Calculated properties

Crystal, Symmetry, Method, Formation energy from the elements [eV/atom]
rhombohedral rubidium magnesium chloride Rb4MgCl6, #167, r²SCAN+rVV10, -2.30
sulvanite-type NbCu3Te4, -, r²SCANh, -0.41
orthorhombic lanthanum rhodium hydride LaRhH, #63, r2SCAN meta-GGA, -0.71
monoclinic niobium platinum selenide Nb2PtSe7, #12, r²SCAN+D4, -0.74